Calculations on CaCoNb2N4 in No. 63 with DFT (r2SCAN) yield a Drude plasma frequency of 1.22 eV, an rms band velocity at the Fermi level of 2.48 ×10⁵ m/s, a ρ·λ of 89.6 ×10⁻¹⁶ Ω m², a ħω_p,min of 0.57 eV, a maximum plasma energy ħω_p of 1.90 eV and a ρλ along the most favorable axis of 39.2 ×10⁻¹⁶ Ω m².